First-principles data

When the band of the bend of SiH bonded to three Si (4 modes per cell) at the reacting site after the step Si-H* + SiMe3(NMe2) → Si-SiMe3* + HNMe2 on Si(110), with one H on each top Si atom (1.3 nm² cell) is calculated with r²SCAN+rVV10 (remark: the product may have lower forms), the intensity-weighted band center in the harmonic approximation is 628 cm⁻¹ and the harmonic vibrational frequency upon H-to-D isotopic substitution is 470 cm⁻¹.
We ran r²SCAN+rVV10 on the band of the rock of CH3 bonded to Si (mixed with the antisymmetric Si-C stretch of CH3 bonded to Si; the 3rd highest in wavenumber of 3 such; 3 modes per cell) at the reacting site after the step O-H* + SiMe3(NMe2) → O-SiMe3* + HNMe2 on dehydrated a-SiO₂ with 1.4 free OH groups per nm² and strained, exposed Si atoms (cell area 1.5 nm²) (remark: such values missed their lab check in r2SCAN+rVV10; one small patch, and a learned potential made the glass; the product may have lower forms) and found that its intensity-weighted band center in the harmonic approximation is 693 cm⁻¹ and its harmonic vibrational frequency upon H-to-D isotopic substitution is 544 cm⁻¹.
We ran PBEsol at r²SCAN's lattice on a Si-for-Hf substitution complexed with a Si-for-Hf substitution (Si_Hf–Si_Hf) in HfO₂ (Pca2₁) (charge 0, C1 symmetry, local vibrational mode: the highest of 2 found about its light atoms, mostly of atoms other than the defect's Si and Si) (remark: its lab check passed, but had no case like this) and found that its harmonic vibrational frequency (96-site supercell) is 820 cm⁻¹.
We ran r²SCAN+rVV10 on the band of the Si-H stretch of SiH bonded to three N (9 modes per cell) on β-Si3N4(0001) with 6.0 Si-H and 6.0 NH per nm² (cell area 1.5 nm²) (remark: such values missed their lab check in r2SCAN+rVV10) and found that its intensity-weighted band center in the harmonic approximation is 2218 cm⁻¹, its Morse estimate of the anharmonic vibrational wave number is 2138 cm⁻¹ and its harmonic vibrational frequency upon H-to-D isotopic substitution is 1595 cm⁻¹.
We ran r²SCAN+rVV10 on the band of the Si-H stretch of SiH bonded to three C (one mode per cell) at the reacting site before the step H* + H* → H2(g) (at an atom of a step's edge and the lower terrace's nearest (C-H and Si-H); with very narrow terraces) on hydrogen-terminated 4H-SiC(0001) surface with bilayer-high steps (cell area 2.6 nm²) and found that its harm. freq. is 2164 cm⁻¹, its Morse estimate of the anharmonic vibrational wave number is 2085 cm⁻¹ and its harmonic vibrational frequency upon H-to-D isotopic substitution is 1555 cm⁻¹.
We ran r²SCAN+rVV10 on a gain peak (mostly the O-H stretch of weakly hydrogen-bonded OH bonded to two Al and Hf) in the infrared difference spectrum (after less before, reacting groups only, field normal to the surface, 20 cm-1 line width) of the step O-H* + O-HfCl3* → (O)2HfCl2* + HCl (earlier: HfCl4 binds at O-H and loses Cl as HCl) on hydroxylated α-Al2O3(0001), with 15.3 bridging OH per nm² (1.4 nm² cell) (remark: such values missed their lab check in r2SCAN+rVV10; the product may have lower forms) and found that its harm. freq. is 3656 cm⁻¹.
When a gain peak (mostly the antisymmetric C-H stretch of CH3 bonded to N; the highest in wavenumber of 3 such) in the infrared difference spectrum (after less before, reacting groups only, field normal to the surface, 20 cm-1 line width) of the step O-H* + Hf(NMe2)4 → O-Hf(NMe2)3* + HNMe2 on Ge(100)-(2×1), with one OH and one H on each dimer, and every OH on the same side of the row (1.3 nm² cell) is calculated with r²SCAN+rVV10 (remark: the product may have lower forms), the harm. freq. is 3079 cm⁻¹.